DFT results

compound & space group & functional & result \\
\hline
monoclinic ordered Rb$_{0.5}$Li$_{0.5}$ReO$_4$ & C2/m & r2SCAN & absolute value of the nuclear quadrupole coupling constant of lithium 0.266 MHz; frequency of the uppermost Li NQR line 0.134 MHz; electric field gradient (EFG) V$_{zz}$ at rhenium nuclei 7.66 ×10²¹ V/m²; Re-site field-gradient asymmetry parameter 0.62; absolute value of the nuclear quadrupole coupling constant of rhenium 359 MHz; frequency of the uppermost Re NQR line 101 MHz \\
NiPtTaO6 & P42nm & r2SCAN+U & absolute value of the nuclear quadrupole coupling constant of tantalum 729 MHz; frequency of the uppermost Ta NQR line 142 MHz \\